Simulation summary

DFT-HSE06 gives PdNiAuIn (space group Pmmm) a theoretical bandgap energy of 0.00 eV.
Experiment gives SiC (cubic, F-43m) a smallest direct gap of 6.0 eV (300 K). DFT-HSE06 gives 4H-SiC (space group P63mc) a theoretical minimum direct band gap of 4.381 eV.
DFT-r2SCAN predicts that LiTlS (space group P3m1) (+2.25% shear strain between [0001] and [1-100]) has a ΔE vs. the undeformed cell of 0.105 meV atom⁻¹ and a τ of 0.056 GPa.
DFT-PBEsol gives BeHgSi2P4 (space group I-4) an elastic tensor component C13 of 67.07 GPa, an elastic tensor component C33 of 143.7 GPa, an elastic tensor component C44 of 68.02 GPa, a Poisson's ratio (Hill) of 0.254, an isotropic aggregate V_P of 6.118 km/s and a shear sound speed (polycrystalline) of 3.513 km/s.
rVV10 predicts that VSnSSe3 (space group Cm) (remark: doubtful: it relaxed to a cell whose proportions differ from the given one's by over 8%) has a DOS near E_F (about ±0.2 eV) of 0.562 states/eV per atom, a spin polarization P close to the Fermi level of 72.58 %, a G_H of 13.98 GPa, a VRH Young's modulus of 36.82 GPa, a maximum local spin moment of 1.248 μB and a Poisson's ratio (Hill) of 0.317.
DFT-HSE06 predicts that NbZr2C (space group Cmcm) (+3% biaxial strain in the (010) plane, other dimensions held) has a frequency of the lowest Γ-point optical mode (negative values denote imaginary frequencies) of -137.6 cm^-1.
DFT-HSE06 predicts that Cs2P2S5O (space group Imm2) has a formation energy from the elements of -1.05 eV per atom.
DFT-PBEsol predicts that VCo (space group Pm-3m) (on the lattice of VRu) (remark: without LO-TO splitting) has an ω_max(Γ) of 145 cm^-1.
PET-OMAD-S (machine-learned potential) gives YScO4 (space group Cm) (at 6 GPa) (remark: without LO-TO splitting) an ω_max(Γ) of 918 cm^-1.
PET-OMAD-S (machine-learned potential) predicts that ordered InAs0.5Sb0.5 (space group P-4m2) has a formation energy from the elements of -0.12 eV per atom.
DFT (LDA) gives CsRb2K3TeS2Se3 (space group P1) (remark: doubtful: it includes the strain energy of another functional's geometry) a formation energy from the elements of -0.93 eV per atom.
MS0 predicts that TaNbMn (space group Ima2) has a DOS near E_F (about ±0.4 eV) of 0.979 states/eV per atom and a mixing energy relative to Nb2Mn and Ta2Mn in the I4/mcm structure of 33.92 meV atom⁻¹.